DFT results

According to DFT (PBE), a nitrogen atom occupying an oxygen lattice site (N_O) (next to 1 Sb) in Cs2BiSbO4 (C2, No. 5) (dopant: N, 12.5%) has a net magnetic moment of the simulation cell (spin only) of 1 μB and a largest atomic spin magnetic moment of 0.329 μB.
At the DFT (PBE) level, a neutral Zr vacancy in HfZrO4 (P-4m2) (under +2.4% of biaxial strain in the (001) plane, 24-atom cell) shows a net magnetic moment of the simulation cell (spin only) of 4 μB.
According to PBE+D3(BJ), the neutral oxygen self-interstitial (O_i) in Te6O11Br2 (Cmcm, No. 63) (38-atom supercell) has a net magnetic moment of the simulation cell (spin only) of 2 μB and a largest atomic spin magnetic moment of 1.259 μB.
According to rVV10, a neutral Mo vacancy in WMoSTe3 (P3m1) (24-atom cell) (remark: doubtful) has a net magnetic moment of the simulation cell (spin only) of 0.375 μB and a largest atomic spin magnetic moment of 0.056 μB.
At the r2SCAN meta-GGA level, a nitrogen atom occupying an oxygen lattice site (N_O) (site 1 of 4) in Mg4CdCuO6 (P2/m, No. 10) (dopant: N, 16.7%) (remark: doubtful) shows a net magnetic moment of the simulation cell (spin only) of 2 μB.
According to DFT (PBEsol), the neutral hafnium vacancy (V_Hf) (site 2 of 2) in Hf3ZrO8 (P-42m, No. 111) (24-atom supercell) has a net magnetic moment of the simulation cell (spin only) of 4 μB and a largest atomic spin magnetic moment of 0.605 μB.
At the DFT (PBEsol) level, a lithium atom occupying a nickel lattice site (Li_Ni) in Cs2NiO2 (I4/mmm, No. 139) (substituted fraction x = 1/5) shows a net magnetic moment of the simulation cell (spin only) of 7 μB and a largest atomic spin magnetic moment of 1.132 μB.
At the TPSS level, the neutral bismuth vacancy (V_Bi) (site 2 of 3) in a sheet of Bi3SbSe6 (20-atom supercell) (remark: doubtful) shows a net magnetic moment of the simulation cell (spin only) of 0.932 μB.
At the DFT (PBEsol) level, the neutral lithium vacancy (V_Li) (site 1 of 5) in Li4Mg2SiSn (Cmm2, No. 35) (32-atom supercell) (remark: doubtful) shows a net magnetic moment of the simulation cell (spin only) of 0.086 μB and a largest atomic spin magnetic moment of 0.005 μB.
According to DFT (PBE), the neutral titanium vacancy (V_Ti) (site 1 of 3) in Ba2SrTi3O9 (Amm2, No. 38) (30-atom supercell) has a net magnetic moment of the simulation cell (spin only) of 3.999 μB and a largest atomic spin magnetic moment of 0.376 μB.
According to PBE+D3(BJ), a titanium atom occupying an antimony lattice site (Ti_Sb) (site 2 of 3) in BiSb3Te6 (Cm, No. 8) (substituted fraction x = 1/9) has a net magnetic moment of the simulation cell (spin only) of 0.999 μB and a largest atomic spin magnetic moment of 0.787 μB.
At the PBEsol+U level, Cu substituting for Mg (next to 2 As and 3 Br) in Mg4AsBr3Cl2 (P-62m) (25% Cu) (remark: doubtful) shows a net magnetic moment of the simulation cell (spin only) of 0.200 μB and a largest atomic spin magnetic moment of 0.055 μB.
According to mBJ, a titanium atom occupying a tantalum lattice site (Ti_Ta) in KTaO3 (KTO) (Pm-3m, No. 221) (substituted fraction x = 1/8) has a net magnetic moment of the simulation cell (spin only) of 1 μB and a largest atomic spin magnetic moment of 0.131 μB.
At the WC level, a potassium atom occupying a barium lattice site (K_Ba) in BaSrF4 (R-3m, No. 166) (substituted fraction x = 1/4) (remark: doubtful) shows a net magnetic moment of the simulation cell (spin only) of 0.990 μB.
According to DFT (PBEsol), a neutral P vacancy in CuAu-ordered InGaP2 (P-4m2) (32-atom cell) (remark: doubtful: the moment doesn't fit the electron count, so bands are partly filled on this k-mesh) has a net magnetic moment of the simulation cell (spin only) of 0.723 μB and a largest atomic spin magnetic moment of 0.047 μB.
According to DFT (PBE), a nitrogen atom occupying an oxygen lattice site (N_O) (next to 1 W) in α-tungsten(VI) oxide (P4/nmm, No. 129) (substituted fraction x = 1/24) has a net magnetic moment of the simulation cell (spin only) of 1 μB and a largest atomic spin magnetic moment of 0.367 μB.
According to PBEsol+D3(BJ), a selenium atom occupying a chlorine lattice site (Se_Cl) in LiInAsCl (R3m, No. 160) (substituted fraction x = 1/7) (remark: doubtful) has a net magnetic moment of the simulation cell (spin only) of 0.003 μB and a largest atomic spin magnetic moment of 0.000 μB.
According to r²SCAN+D3(BJ), an iodine atom occupying a selenium lattice site (I_Se) (next to 3 Hf) in HfSnSe4 (P-3m1, No. 164) (substituted fraction x = 1/16) (remark: doubtful) has a net magnetic moment of the simulation cell (spin only) of 0.335 μB and a largest atomic spin magnetic moment of 0.067 μB.
According to DFT-LDA, the neutral tantalum vacancy (V_Ta) in ScSi2TaO8 (I-4m2, No. 119) (48-atom supercell) (remark: doubtful) has a net magnetic moment of the simulation cell (spin only) of 4.996 μB.
At the DFT (PBEsol) level, a gallium atom occupying a tin lattice site (Ga_Sn) in SnO2 (tin dioxide) (P3121, No. 152) (dopant: Ga, 16.7%) shows a net magnetic moment of the simulation cell (spin only) of 1 μB and a largest atomic spin magnetic moment of 0.404 μB.
According to DFT (PBE), a nitrogen atom occupying an oxygen lattice site (N_O) (site 1 of 3) in GeSi2O6 (C2, No. 5) (dopant: N, 16.7%) has a net magnetic moment of the simulation cell (spin only) of 1 μB and a largest atomic spin magnetic moment of 0.546 μB.
At the PBE+D3(BJ) level, the neutral tungsten vacancy (V_W) (site 1 of 3) in W3MoSSe7 (P3m1, No. 156) (36-atom supercell) (remark: doubtful) shows a net magnetic moment of the simulation cell (spin only) of 0.440 μB and a largest atomic spin magnetic moment of 0.048 μB.
At the DFT (PBEsol) level, a gallium atom occupying a zinc lattice site (Ga_Zn) in ZnN2O6 (Pa-3, No. 205) (substituted fraction x = 1/4) shows a net magnetic moment of the simulation cell (spin only) of 0.998 μB and a largest atomic spin magnetic moment of 0.069 μB.
At the HSE06 hybrid DFT level, a zirconium atom occupying a titanium lattice site (Zr_Ti) (site 2 of 2) in Ti2NbVO8 (P1, No. 1) (substituted fraction x = 1/6) (remark: doubtful) shows a net magnetic moment of the simulation cell (spin only) of 6 μB.
At the vdW-DF2 level, a neutral Hf vacancy in HfGeO4 (Cmmm) (24-atom cell) (remark: doubtful: the moment doesn't fit the electron count, so bands are partly filled on this k-mesh) shows a net magnetic moment of the simulation cell (spin only) of 3.708 μB and a largest atomic spin magnetic moment of 0.743 μB.
At the PW91 level, the neutral sulfur vacancy (V_S) (next to 2 Sn and 1 Ti) in HfTiSn2S8 (C2/m, No. 12) (24-atom supercell) (remark: doubtful) shows a net magnetic moment of the simulation cell (spin only) of 0.282 μB and a largest atomic spin magnetic moment of 0.095 μB.
According to r²SCAN+D3(BJ), the neutral zinc vacancy (V_Zn) in InScZnO4 (R3m, No. 160) (49-atom supercell) has a net magnetic moment of the simulation cell (spin only) of 2 μB and a largest atomic spin magnetic moment of 0.338 μB.
At the RPBE+D3 level, a bismuth atom occupying a selenium lattice site (Bi_Se) in Sn2S3Se (P2/m, No. 10) (substituted fraction x = 1/4) (remark: doubtful) shows a net magnetic moment of the simulation cell (spin only) of 0.277 μB and a largest atomic spin magnetic moment of 0.068 μB.
According to DFT (PBE), an iron atom occupying a tin lattice site (Fe_Sn) (site 2 of 2) in SnC (tin carbide) (P63mc, No. 186) (substituted fraction x = 1/16) (remark: doubtful: the moment doesn't fit the electron count, so bands are partly filled on this k-mesh) has a net magnetic moment of the simulation cell (spin only) of 2.117 μB and a largest atomic spin magnetic moment of 1.695 μB.
According to HSE03, a boron atom occupying a carbon lattice site (B_C) in zinc-blende titanium carbide (substituted fraction x = 1/16) (remark: doubtful) has a net magnetic moment of the simulation cell (spin only) of 0.495 μB and a largest atomic spin magnetic moment of 0.107 μB.
According to revPBE+D3(BJ), a neutral Cd vacancy in CdZn3O4 (P3m1) (32-atom cell) has a net magnetic moment of the simulation cell (spin only) of 1.902 μB and a largest atomic spin magnetic moment of 0.453 μB.
According to optB88-vdW, Cd substituting for Ga in InGaZnO4 (R3m) (1 in 4) has a net magnetic moment of the simulation cell (spin only) of 0.917 μB and a largest atomic spin magnetic moment of 0.187 μB.